Crystal & Symmetry & Functional & Mean Bader charge (Ca) [e] & Mean Bader charge (La) [e] & Mean Bader charge (V) [e] & Mean Bader charge (O) [e] \\
\hline
CaLa3VO8 & Cmcm & DFT (r2SCAN) & 1.60 & 2.13 & 2.23 & -1.28 \\